Simulation summary

1. rhombohedral RbSbTe₂(112̄0) surface (R3m), 6.7 Å film: HISS ionisation energy 4.58 eV
2. orthorhombic Sn₂CaS₅ (Pmmn), two-dimensional (2D) nanosheet, 3 layers: rVV10 ionisation energy 6.42 eV
3. tetragonal AgAlSe₂ (silver aluminum selenide) (P4₂/m), (101)-oriented surface, 12.9 Å film: HSEsol ionisation energy 6.56 eV
4. monoclinic AgAuCl₄ (silver tetrachloroaurate) (C2/c), two-dimensional (2D) nanosheet, 2 layers: r²SCAN ionisation energy 7.09 eV
5. tetragonal SnAgBaNaSe₄(100) surface (I4̄), 3.7 Å film: PBEsol ionisation energy 5.84 eV
6. Sn₂S₃Te, two-dimensional (2D) nanosheet: r²SCAN ionisation energy 6.23 eV
7. hexagonal MoTe₂ (molybdenum ditelluride) (P6̄m2), two-dimensional (2D) nanosheet, 4 layers: rVV10 ionisation energy 4.99 eV [measured: MoTe2 (P63/mmc): ionisation energy = 4.9 eV ((0001) face, photoemission)]
8. orthorhombic HfBaSe₃(010) surface (Cmcm), 10.7 Å film: HISS+SOC ionisation energy 5.19 eV
9. monoclinic In₆TeS₂Se₃ (Cm), two-dimensional (2D) nanosheet, 2 layers: r²SCAN (remark: doubtful) ionisation energy 5.75 eV
10. orthorhombic InHg₂RbTe₄(010) surface (I222), 13.2 Å film: HSE06 ionisation energy 6.01 eV
11. CdInAsS (R3m), (11-20) surface, 10.6 Å film: HSE06 ionisation energy 5.74 eV
12. monoclinic LiPoO₂Br(010) surface (P2₁/m), 8.2 Å film: r²SCAN ionisation energy 6.65 eV
13. rhombohedral CsO₃Cl(112̄0) surface (R3m), 12.7 Å film: LDA ionisation energy 6.60 eV
14. hexagonal HCoOCl(112̄0) surface (P6₃mc), 4.9 Å film: HISS ionisation energy 8.96 eV
15. monoclinic KAsF₆ (potassium hexafluoroarsenate) (C2/m), (010)-oriented surface, 11.5 Å film: HSE06 ionisation energy 11.24 eV
16. SnHf₂Se₆, two-dimensional (2D) nanosheet: HSE06 ionisation energy 6.41 eV
17. monoclinic RhBiBr₆ (C2), two-dimensional (2D) nanosheet, 2 layers: r2SCAN+rVV10 ionisation energy 6.56 eV
18. tetragonal CaWO₄ (calcium tungstate) (I4₁/amd), (100)-oriented surface, 7.4 Å film: TASK ionisation energy 7.88 eV
19. orthorhombic Cd₅S₃SeTe(010) surface (Imm2), 6.4 Å film: HISS ionisation energy 5.93 eV
20. BiTaO4 (Cm), (010) surface, 7.9 Å film: WC ionisation energy 6.33 eV
21. YZrSe3 (P21/m), (010) surface, 3.8 Å film: PBEsol ionisation energy 4.41 eV
22. BaScAuTe3 (Cmcm), (110) surface, 8.3 Å film: HSE06 ionisation energy 4.69 eV
23. M-type GdTaO4 (C2/c), (010) surface, 16.5 Å film: r²SCAN ionisation energy 7.29 eV
24. rhombohedral Al₃In₂P₅(112̄0) surface (R3m), 4.0 Å film: PBEsol ionisation energy 5.77 eV